Simulation summary

Q: What does transition-state theory on r²SCAN+rVV10 give for the reaction [C5H4N]* + Mo(NtBu)2(NMe2)2 → NMe2* + [C5H4N]Mo(NtBu)2(NMe2)* (Mo(NtBu)2(NMe2)2 = bis(tert-butylimido)bis(dimethylamido)molybdenum) at a full inhibitor layer of pyridine (bound by pyridine → C5H4N* + ½ H2; 4.6 per nm²) on clean Mo(110) (1.54 nm² cell, gas at 10 Pa) (remark: not checked against measurements; from a constrained structure, not a true saddle; the final products' energy is unknown; with estimated vibrations)?
A: The log10 of the net rate per site in s⁻¹ at 150 °C, ignoring competing reactions is -57.2, the log10 of the net rate per site in s⁻¹ at 250 °C, ignoring competing reactions is -47.5 and the log10 of the net rate per site in s⁻¹ at 350 °C, ignoring competing reactions is -40.9.

Q: What does transition-state theory on optB88-vdW//r²SCAN+rVV10 give for the reaction MoF6 → MoF5* + F* at a full inhibitor layer of acetic acid (bound by AcOH + OH* → C2H3O2* + H2O; 3.4 per nm²) on OH-terminated amorphous SiO2 (4.1 OH nm⁻²) (1.45 nm² cell, gas at 10 Pa) (remark: not checked against measurements; an unconfirmed saddle; one patch of a glass that a learned potential made; the product can fall back, so it assumes a further step that takes 1 s; the slab has a lower form; with estimated vibrations)?
A: The log10 of the net rate per site in s⁻¹ at 250 °C, ignoring competing reactions is -13.4, the log10 of the net rate per site in s⁻¹ at 400 °C, ignoring competing reactions is -13.6 and the log10 of the net rate per site in s⁻¹ at 550 °C, ignoring competing reactions is -13.8.

Q: What does transition-state theory on optB88-vdW//r²SCAN+rVV10 give for the reaction RuO4 → RuO4* (between the inhibitors) at a full inhibitor layer of benzotriazole (bound by benzotriazole → C6H4N3* + ½ H2; 4.7 per nm²) on bare Cu(111) (1.48 nm² cell, gas at 10 Pa) (remark: not checked against measurements; from a constrained structure, not a true saddle; the adsorbed precursor is ionized, so this holds only at about one per cell; the inhibitors move aside, over an unknown barrier; the top may be a constrained point on the way into the layer; with estimated vibrations)?
A: The log10 of the net rate per site in s⁻¹ at 150 °C, ignoring competing reactions is -10.8, the log10 of the net rate per site in s⁻¹ at 250 °C, ignoring competing reactions is -8.6 and the log10 of the net rate per site in s⁻¹ at 350 °C, ignoring competing reactions is -7.1.

Task: estimate the transition-state theory on r²SCAN+rVV10 result for the reaction [C4H7O2]* + Ru(EtCp)2 → EtCp* + [C4H7O2]Ru(EtCp)* (Ru(EtCp)2 = bis(ethylcyclopentadienyl)ruthenium) at a full inhibitor layer of butanoic acid (bound by nPrCOOH → C4H7O2* + ½ H2; 6.3 per nm²), less one molecule per cell, on clean Ru(0001) (1.57 nm² cell, gas at 10 Pa) (remark: not checked against measurements; from a constrained structure, not a true saddle; the final products' energy is unknown; with estimated vibrations).
Answer: log10 of the net rate per site in s⁻¹ at 150 °C, ignoring competing reactions -80.4, log10 of the net rate per site in s⁻¹ at 250 °C, ignoring competing reactions -65.4 and log10 of the net rate per site in s⁻¹ at 350 °C, ignoring competing reactions -55.1

Q: What does transition-state theory on rev-vdW-DF2//r²SCAN+rVV10 give for the reaction O-H* + Hf(NO3)4 → O-Hf(NO3)3* + HNO3 on TiN(111) with a full monolayer of O at the next-layer N lattice sites and 1/3 ML H bonded to O (0.93 nm² cell, gas at 10 Pa) (remark: this method missed its lab check on sticking probabilities; a lower path may exist; includes a rearrangement of the surface)?
A: The log10 of the net rate per site in s⁻¹ at 150 °C, ignoring competing reactions is -1.1, the log10 of the net rate per site in s⁻¹ at 250 °C, ignoring competing reactions is -0.3, the log10 of the net rate per site in s⁻¹ at 350 °C, ignoring competing reactions is -0.7 and the log10 of the net rate per site in s⁻¹ at 450 °C, ignoring competing reactions is -0.9.

Q: What does transition-state theory on r²SCAN+rVV10 give for the reaction [C6H4N3]* + Ru(tmm)(CO)3 → [C6H4N3]Ru(tmm)(CO)2* + CO (Ru(tmm)(CO)3 = tricarbonyl(trimethylenemethane)ruthenium) at a full inhibitor layer of benzotriazole (bound by benzotriazole + NH2* → C6H4N3* + NH3; 3.4 per nm²), less one molecule per cell, on amorphous Si3N4 surface with 4.3 NH2 nm⁻² and 4.3 NH nm⁻² (1.16 nm² cell, gas at 10 Pa) (remark: not checked against measurements; from a constrained structure, not a true saddle; its edge-sharing tetrahedra may be unusually reactive; one patch of a glass that a learned potential made; the slab has a lower form; with estimated vibrations)?
A: The log10 of the net rate per site in s⁻¹ at 150 °C, ignoring competing reactions is -15.9, the log10 of the net rate per site in s⁻¹ at 250 °C, ignoring competing reactions is -12.9 and the log10 of the net rate per site in s⁻¹ at 350 °C, ignoring competing reactions is -10.9.

Q: What does transition-state theory on r²SCAN+rVV10 give for the reaction Ru(cymene)(chd) → Ru(cymene)* + chd (Ru(cymene)(chd) = (1,3-cyclohexadiene)(p-cymene)ruthenium) on AlN(0001) with 3/4 ML NH2 and 1/4 ML NH3 on the top-layer Al atoms (1.00 nm² cell, gas at 10 Pa) (remark: this method missed its lab check on sticking probabilities; a lower path may exist; an upper limit; crowded by its periodic images; from a constrained structure, not a true saddle; the polar slab has an unscreened field; with estimated vibrations)?
A: The log10 of the net rate per site in s⁻¹ at 150 °C, ignoring competing reactions is -27.4, the log10 of the net rate per site in s⁻¹ at 250 °C, ignoring competing reactions is -22.5, the log10 of the net rate per site in s⁻¹ at 350 °C, ignoring competing reactions is -19.2 and the log10 of the net rate per site in s⁻¹ at 450 °C, ignoring competing reactions is -16.8.

Task: estimate the transition-state theory on rev-vdW-DF2//r²SCAN+rVV10 result for the reaction [C4H7O2]* + MoCl5 → Cl* + [C4H7O2]MoCl4* at a full inhibitor layer of butanoic acid (bound by nPrCOOH + OH* → C4H7O2* + H2O; 4.5 per nm²), less one molecule per cell, on OH-terminated amorphous Al2O3 (7.2 OH nm⁻²) (1.11 nm² cell, gas at 10 Pa) (remark: not checked against measurements; an unconfirmed saddle; one patch of a glass that a learned potential made; the product can fall back, so it assumes a further step that takes 1 s; the reference layer relaxed to a lower form; the slab has a lower form; with estimated vibrations).
Answer: log10 of the net rate per site in s⁻¹ at 250 °C, ignoring competing reactions -17.5, log10 of the net rate per site in s⁻¹ at 400 °C, ignoring competing reactions -16.6 and log10 of the net rate per site in s⁻¹ at 550 °C, ignoring competing reactions -16.1

Task: estimate the transition-state theory on ωB97M-V//r²SCAN+rVV10 result for the reaction HfCp2Cl2 → Hf(C5H5)2Cl* + Cl* (HfCp2Cl2 = dichlorobis(cyclopentadienyl)hafnium) on hydroxylated monoclinic ZrO2(-111), with 4.5 bridging OH per nm² (1.33 nm² cell, gas at 10 Pa) (remark: r2SCAN+rVV10 missed its lab check on sticking probabilities; includes a rearrangement of the surface; the product can fall back, so it assumes a further step that takes 1 s).
Answer: log10 of the net rate per site in s⁻¹ at 150 °C, ignoring competing reactions 3.5, log10 of the net rate per site in s⁻¹ at 250 °C, ignoring competing reactions 2.8, log10 of the net rate per site in s⁻¹ at 350 °C, ignoring competing reactions 1.5 and log10 of the net rate per site in s⁻¹ at 450 °C, ignoring competing reactions -0.7

Task: estimate the transition-state theory on ωB97M-V//r²SCAN+rVV10 result for the reaction O-H* + HfCp(NMe2)3 → O-Hf(C5H5)(NMe2)2* + HNMe2 (HfCp(NMe2)3 = (cyclopentadienyl)tris(dimethylamido)hafnium) at a full inhibitor layer of hexanethiol (bound by HexSH + OH* → C6H13S* + H2O; 4.2 per nm²), less one molecule per cell, on amorphous HfO2 with 6.7 OH per nm² (1.19 nm² cell, gas at 10 Pa) (remark: not checked against measurements; a surface atom is drawn up, over an unknown barrier; an unconfirmed saddle; one patch of a glass that a learned potential made; with estimated vibrations).
Answer: log10 of the net rate per site in s⁻¹ at 150 °C, ignoring competing reactions -18.6, log10 of the net rate per site in s⁻¹ at 250 °C, ignoring competing reactions -16.4 and log10 of the net rate per site in s⁻¹ at 350 °C, ignoring competing reactions -14.9

Q: What does transition-state theory on rev-vdW-DF2//r²SCAN+rVV10 give for the reaction Si-H* + SiH4 → Si-SiH3* + H2 on Si0.5Ge0.5(100)-(2×1), with one H on each dimer atom (1.22 nm² cell, gas at 10 Pa) (remark: this method missed its lab check on sticking probabilities; one random arrangement of the alloy; other bonds change too; with estimated vibrations)?
A: The log10 of the net rate per site in s⁻¹ at 150 °C, ignoring competing reactions is -20.2, the log10 of the net rate per site in s⁻¹ at 250 °C, ignoring competing reactions is -15.9, the log10 of the net rate per site in s⁻¹ at 350 °C, ignoring competing reactions is -12.9 and the log10 of the net rate per site in s⁻¹ at 450 °C, ignoring competing reactions is -10.7.

Q: What does transition-state theory on rev-vdW-DF2//r²SCAN+rVV10 give for the reaction O-H* + MoCl5 → O-MoCl4* + HCl at a full inhibitor layer of bis(dimethylamino)dimethylsilane (bound by SiMe2(NMe2)2 + H* → SiC4H12N* + C2H7N; 3.1 per nm²), less one molecule per cell, on OH-terminated amorphous Ta2O5 (4.7 OH nm⁻²) (1.27 nm² cell, gas at 10 Pa) (remark: not checked against measurements; an unconfirmed saddle; one patch of a glass that a learned potential made; other bonds change too; the adsorbed precursor is ionized, so this holds only at about one per cell; the slab has a lower form; with estimated vibrations)?
A: The log10 of the net rate per site in s⁻¹ at 250 °C, ignoring competing reactions is 2.6, the log10 of the net rate per site in s⁻¹ at 400 °C, ignoring competing reactions is 1.7 and the log10 of the net rate per site in s⁻¹ at 550 °C, ignoring competing reactions is 1.2.

Q: What does transition-state theory on r²SCAN+rVV10 give for the reaction Hf(NMe2)4 → Hf(NMe2)3* + NMe2* (Hf(NMe2)4 = tetrakis(dimethylamido)hafnium) at a full inhibitor layer of butanethiol (bound by BuSH → C4H9* + S* + ½ H2; 2.7 per nm²), less one molecule per cell, on bare W(110) (1.48 nm² cell, gas at 10 Pa) (remark: not checked against measurements; the product can fall back, so it assumes a further step that takes 1 s; with estimated vibrations)?
A: The log10 of the net rate per site in s⁻¹ at 150 °C, ignoring competing reactions is -0.8, the log10 of the net rate per site in s⁻¹ at 250 °C, ignoring competing reactions is -4.4 and the log10 of the net rate per site in s⁻¹ at 350 °C, ignoring competing reactions is -6.8.

Task: estimate the transition-state theory on r²SCAN+rVV10 result for the reaction O-H* + Hf(NMe2)4 → O-Hf(NMe2)3* + HNMe2 (Hf(NMe2)4 = tetrakis(dimethylamido)hafnium) at a full inhibitor layer of (dimethylamino)trimethylsilane (bound by SiMe3(NMe2) + H* → SiC3H9* + C2H7N; 3.4 per nm²), less one molecule per cell, on OH-terminated amorphous TiO2 (4.1 OH nm⁻²) (1.46 nm² cell, gas at 10 Pa) (remark: not checked against measurements; one patch of a glass that a learned potential made; with estimated vibrations).
Answer: log10 of the net rate per site in s⁻¹ at 150 °C, ignoring competing reactions 4.0, log10 of the net rate per site in s⁻¹ at 250 °C, ignoring competing reactions 2.4 and log10 of the net rate per site in s⁻¹ at 350 °C, ignoring competing reactions 1.1

Task: estimate the transition-state theory on r²SCAN+rVV10 result for the reaction aniline → C6H6N* + H* (by C-H scission, on the surface's metal atoms) on bare tetragonal W2N(001), of the β-Mo2N type (1.46 nm² cell, gas at 10 Pa) (remark: this method missed its lab check on sticking probabilities; assumes that the H is carried off; the slab has a lower form).
Answer: log10 of the net rate per site in s⁻¹ at 150 °C, ignoring competing reactions 4.4, log10 of the net rate per site in s⁻¹ at 250 °C, ignoring competing reactions 4.4, log10 of the net rate per site in s⁻¹ at 350 °C, ignoring competing reactions 4.3 and log10 of the net rate per site in s⁻¹ at 450 °C, ignoring competing reactions 4.3

Task: estimate the transition-state theory on r²SCAN+rVV10 result for the reaction Ge-H* + BuSH → Ge-SBu* + H2 (BuSH = butanethiol) on H-capped germanium (100)-(2×1) surface, one H on each atom of the dimers (1.28 nm² cell, gas at 10 Pa) (remark: this method missed its lab check on sticking probabilities).
Answer: log10 of the net rate per site in s⁻¹ at 150 °C, ignoring competing reactions -15.3, log10 of the net rate per site in s⁻¹ at 250 °C, ignoring competing reactions -12.4, log10 of the net rate per site in s⁻¹ at 350 °C, ignoring competing reactions -10.5 and log10 of the net rate per site in s⁻¹ at 450 °C, ignoring competing reactions -9.0